Calculated properties

[OFR2] beta1-Cu3Al (Fm-3m): D(E) averaged from about 0.4 eV below to about 0.4 eV above EF = 0.274 states/eV per atom
[vdW-DF3-opt1] Ta2V2C3 (P-1, triclinic), Hf_Ta, on 1 of 10 sublattice sites: D(E) averaged from about 0.4 eV below to about 0.4 eV above EF = 0.500 states/eV per atom